First-principles data

Crystal & Space group & System & Theory & Remark & Result \\
\hline
monoclinic ordered MoS1.5Te0.5 & Cm, #8 & - & PBE+D3(BJ) & - & hole mass (harmonic mean over directions) 0.942 m_e \\
InGaSSe & - & Pb substituting for In in a sheet, 1 in 9 & PBEsol & doubtful & work function 4.9 eV \\
FePtPd2Ni4 & P4mm & Ir substituting for Pt, 1 in 4 & r2SCAN & - & density of states within about 0.4 eV of the Fermi level 0.908 states/eV per atom; spin polarisation near the Fermi level -60.84 %; net spin moment of the cell 30.07 μB; largest spin moment on one atom 3.274 μB \\
half-Heusler TiNiSi & - & (110) surface plane, 7.8 Å film & PBEsol & - & surface energy 2.6 J/m2 \\
zinc-blende Si0.5Ge0.5 & F-43m, #216 & - & PBE0@PBE & - & theoretical smallest direct gap 2.712 eV \\
monoclinic Ba2Mg3HfZrCo2 & Pm, #6 & - & PBEsol & - & density of states within about 0.4 eV of the Fermi level 0.860 states/eV per atom \\
rhombohedral ordered Hf0.5Ti0.5C & R-3m, #166 & (11-20) surface plane, 6.4 Å film & PBE & doubtful & density of states within about 0.2 eV of the Fermi level 0.191 states/eV per atom \\
monoclinic Y2AlSi2 & C2/m, #12 & As dopant on a Si site, 1 in 14 & PET-OMat-S (machine-learned potential) & - & substitution energy -0.5 eV \\